First-principles data

At the HSE06-D3(BJ)//r2SCAN+rVV10 level, the reaction O-BH2* + H2O → O-BH(OH)* + H2 (co-reactant's ligand exchange; following O-H* + BH3 → O-BH2* + H2; the grafted B is bonded to one O of the surface) on α-cristobalite SiO2(101) with a single-silanol surface concentration of 4.9 × 10¹⁴ cm⁻² (slab area 1.63 nm² per cell) shows a calculated thin-slab band gap with surface states for the starting surface of 7.10 eV, an energy of the slab's highest occupied state with respect to vacuum prior to reaction of -8.51 eV, an energy of the slab's lowest unoccupied state relative to the vacuum level before reaction of -1.41 eV, a calculated band gap of the thin slab at the transition state (surface states included) of 6.42 eV, a calculated thin-slab band gap including surface states after the reaction and removal of any gaseous product of 7.64 eV and an E_HOMO − E_vac of the slab after the reaction step with any gaseous product removed of -8.66 eV.
According to HSE06-D3(BJ)//r2SCAN+rVV10, the reaction N-H* + In(NMe2)3 → N-In(NMe2)2* + HNMe2 (first ligand exchange) on β-Si3N4(0001) with 6.0 NH2 and 6.0 NH per nm² (1.50 nm² cell) has a calculated thin-slab band gap with surface states for the starting surface of 4.14 eV, an energy of the slab's highest occupied state with respect to vacuum prior to reaction of -4.87 eV, an energy of the slab's lowest unoccupied state relative to the vacuum level before reaction of -0.73 eV, a calculated band gap of the thin slab at the transition state (surface states included) of 4.12 eV, a calculated thin-slab band gap including surface states after the reaction and removal of any gaseous product of 3.87 eV and an E_HOMO − E_vac of the slab after the reaction step with any gaseous product removed of -4.89 eV.
At the HSE06-D3(BJ)//r2SCAN+rVV10 level, the etch step (*Si)2SiBr2 → the surface without it + SiBr2(g) (SiBr2 leaving; once the site has reacted with 1 HBr) on Si(111), with one H on each top Si atom (1.15 nm² cell) (remark: its k-points omit Γ, so the gap may be too wide; the saddle may be that of another motion) shows a calculated thin-slab band gap including surface states at the transition state of 1.05 eV.